Simulation summary

| formula | space group | method | result |
|---|---|---|---|
| MgCuAl3 | Pnma | r2SCAN meta-GGA | closest Cu–Al contact distance 2.41 Å; closest Mg–Cu contact distance 2.78 Å |
| CrSnO2 | P63/mmc | r²SCAN+U | closest Cr–O contact distance 2.02 Å; closest Sn–O contact distance 2.29 Å |
| Sc3Rh | Immm | r2SCAN meta-GGA | closest Sc–Rh contact distance 2.64 Å |
| MnFe | Cm | r2SCAN meta-GGA | dNN(Fe–Fe) 2.44 Å; dNN(Mn–Mn) 2.53 Å |
| TiFePt2 | I4/mmm | r2SCAN meta-GGA | closest Fe–Pt contact distance 2.73 Å; closest Ti–Pt contact distance 2.73 Å |
| TiCoIn | Cmcm | r2SCAN meta-GGA | closest Ti–Co contact distance 2.51 Å; closest Co–In contact distance 2.53 Å |
| YbAg2 | Imma | r2SCAN meta-GGA | dNN(Ag–Ag) 2.72 Å; closest Yb–Ag contact distance 3.18 Å |
| YScPd2Ga2 | P-3m1 | r2SCAN meta-GGA | closest Pd–Ga contact distance 2.55 Å; closest Sc–Pd contact distance 2.92 Å; closest Y–Ga contact distance 3.16 Å |
| C12H10CdCl2N6S2 | P2/c | r²SCAN+rVV10 | closest H–Cl contact distance 2.13 Å; closest Cd–N contact distance 2.20 Å |
| C14H10ClN3Pt | C2/c | r²SCAN+rVV10 | closest C–H contact distance 1.08 Å; closest C–N contact distance 1.34 Å; closest Pt–N contact distance 1.88 Å; closest Pt–Cl contact distance 2.34 Å |
| Ce6RuBr10 | P-1 | r²SCAN+U | closest Ce–Ru contact distance 2.72 Å; closest Ce–Br contact distance 2.91 Å |
| La4ZrZn5 | P4/mmm | r2SCAN meta-GGA | dNN(Zn–Zn) 2.77 Å; closest Zr–Zn contact distance 2.93 Å; closest La–Zn contact distance 3.21 Å |
| LaYCo8B2 | P6/mmm | r2SCAN meta-GGA | closest Co–B contact distance 2.04 Å; dNN(Co–Co) 2.45 Å; closest Y–Co contact distance 2.91 Å; closest La–Co contact distance 2.92 Å |
| Ba2Sr3Ga4 | P21/c | r2SCAN meta-GGA | dNN(Ga–Ga) 2.43 Å; closest Sr–Ga contact distance 3.31 Å; closest Ba–Ga contact distance 3.47 Å |
| Sr2Pd5As4 | Fmmm | r2SCAN meta-GGA | closest Pd–As contact distance 2.49 Å; closest Sr–As contact distance 3.38 Å |
| LaHoPdSe3 | P21/m | r2SCAN meta-GGA | closest Pd–Se contact distance 2.55 Å; closest Ho–Se contact distance 2.79 Å; closest La–Se contact distance 3.00 Å |